Simulation summary

formula, symmetry, method, result
monoclinic Mg2CuGe, P2_1/m, r²SCAN, avg. Bader charge (Mg) 1.55 e; avg. Bader charge (Cu) -1.38 e; avg. Bader charge (Ge) -1.71 e
rhombohedral ScMg2Au4Zn, R-3m, r²SCAN, avg. Bader charge (Sc) 1.67 e; avg. Bader charge (Mg) 1.62 e; avg. Bader charge (Au) -1.35 e; avg. Bader charge (Zn) 0.50 e
monoclinic Na5InBr6, C2/m, r2SCAN+rVV10, avg. Bader charge (Na) 0.88 e; avg. Bader charge (In) 0.70 e; avg. Bader charge (Br) -0.85 e
tetragonal MgNi9Sb2, P4/mmm, r²SCAN, avg. Bader charge (Mg) 1.59 e; avg. Bader charge (Ni) -0.25 e; avg. Bader charge (Sb) 0.34 e